When a vacancy of O next to a vacancy of Si in α-quartz SiO2 in P3221 (net spin 0 μB at charge +2 and 1 μB at charge +1, in a metastable form at charge +2) is calculated with DFT (r2SCAN) (remark: a lower electronic state was found; it has rearranged away from the named sites; one charge is never the lowest (negative U); an unsure charge correction; less sure for a partly filled level; one charge would lose its carrier to a band), the mass-weighted displacement ΔQ between charge states +2 and +1 is 19.20 amu^½ Å and the largest single-atom relaxation between charge states +2 and +1 is 1.37 Å.

We ran r²SCAN+rVV10 on the reaction H2S → SH* + H* (dissociative adsorption) on bare amorphous InGaZnO4 (1.16 nm² cell) (remark: not checked against measurements; one patch of a glass that a learned potential made) and found that its reactant adsorption energy (negative if bound) is -1.12 eV, its E(product) − E(separated reactants) is -2.08 eV and its reaction energy (from the separated reactants to the product, at the best site found) is -2.31 eV.

We ran r²SCAN+rVV10 on Pt2 cluster on Mo(110) (non-reacted adsorption configuration) (remark: this method missed its lab check) and found that its energy of the heaped or upright form less the flat-lying form is 3.78 eV.